First-principles data

r2SCAN gives an O atom (bonded to 1 In, 1 Ga and 2 Zn; 3.14 Å from the defect) at an O vacancy holding two H (charge +2; as one H on metal and a hydroxyl; the missing O was bonded to 1 In, 1 Ga and 2 Zn; nearest metals Ga at 1.8 Å, Zn at 2.1 Å, In at 2.3 Å, Zn at 2.5 Å and Zn at 3.3 Å) in amorphous InGaZnO4 (cooled at 270 K/ps) (remark: such values missed their lab check; a learned potential made the glass) a ¹⁷O quadrupolar coupling constant C_Q of 2.05 MHz and a ηQ of 0.89.